Calculated properties

Q: What does evGW@r²SCAN give for Sn3SiGe4C8 in Fmm2?
A: The computed band gap is 2.1 eV.

Task: estimate the HSE06 result for a (100)-oriented surface of Cd5SSe4 in I-4m2 (6.4 Å thick film).
Answer: mean distance to the nearest neighbour 2.575 Å, distance between the film's outermost nuclei 4.658 Å and shortest distance between two atoms 2.483 Å

Q: What does HSE06 give for GaAl7As8 in Pmm2?
A: The computed band gap is 2.1 eV.

Q: What does LDA give for Ti2Mo2CN in Imm2 (remark: doubtful: it includes the strain energy of another functional's geometry)?
A: The formation energy is -0.8 eV/atom.

Q: What does PBEsol+SOC give for HfB2 in P-3m1?
A: The density of states within about 0.4 eV of the Fermi level is 0.089 states/eV per atom.

Q: What does HSE06 give for Cd2SSe in P-4m2?
A: The lattice constant a is 4.255 Å and the lattice constant c is 12.01 Å.

Q: What does PBEsol give for a neutral vacancy on the molybdenum sublattice (V_Mo) (site 3 of 3) in NbMo5 in C2/m (36-atom simulation cell, Nb-rich chemical potentials)?
A: The formation energy is 3.6 eV.

Q: What does PET-OMat-S (machine-learned potential) give for a (010)-oriented surface of SnGe4Te5 in Cm (6.3 Å thick film)?
A: The surface energy is 0.3 J/m2.